## Mo3Mn3IrPt (Pm)
LDA results
volume per atom: 13.1 Å3/atom

## Ti₂AlC MAX phase
r2SCAN results
volume per atom: 13.9 Å3/atom

## monoclinic Cu₂ZnSnSSe₃ (Cm), biaxially strained by +2% in the (001) plane
PBEsol results
volume per atom: 22.2 Å3/atom

## NiAgCu2 (R3m), +1% uniaxial strain along [0001]
PBE results
volume per atom: 13.3 Å3/atom

## rhombohedral TiSeTe (R3m)
PBE+D3(BJ) results
volume per atom: 23.6 Å3/atom

## Hf3Co3GeSi2 (P-62m)
PBE results
volume per atom: 14.7 Å3/atom

## tetragonal Na₃SeS₂ (P4/mmm)
PBE results
volume per atom: 20.0 Å3/atom

## hexagonal Mg₇Li (P6̄m2), biaxially strained by -0.5% in the (0001) plane
MEAM (force field) results
volume per atom: 22.6 Å3/atom

## monoclinic Ga₅AlN₅As (Cm)
PBEsol results
volume per atom: 13.0 Å3/atom

## orthorhombic In₂PAs (Pmn2₁)
PBEsol results
volume per atom: 26.7 Å3/atom

## trigonal In₄TeSeS₂ (P3m1), biaxially strained by +1.5% in the (0001) plane
PBE+D3(BJ) results
volume per atom: 29.7 Å3/atom

## cubic MgZn (Pm3̄m), under 5 GPa pressure
r2SCAN results
volume per atom: 16.0 Å3/atom

## tetragonal AgBiO₂ (P4mm)
PBE+D3(BJ) results
volume per atom: 15.2 Å3/atom

## YAlN2 (P3m1)
PBE results
volume per atom: 14.4 Å3/atom

## hexagonal TaPbS₂ (P6₃/mmc)
r2SCAN results
volume per atom: 22.0 Å3/atom

## TaNb2N3 (P-6m2)
revTPSS results
volume per atom: 11.0 Å3/atom